Computed values

crystal, case, theory, remark, Ir-Si distance (new bond in the first product) [Å], Ir-Si Mayer bond order (new bond in the first product), Hirshfeld charge on the Ir in the first product [e]
the gas-phase silylation Ir(acac)(cod) + SiH2Cl2 → Ir(SiHCl2)(cod) + Hacac, "Hacac: acetylacetone (enol), acac: acetylacetonate, cod: 1,5-cyclooctadiene", ωB97X-D3(BJ), an atom bridges the metal and another atom in the product, 2.29, 0.94, 0.01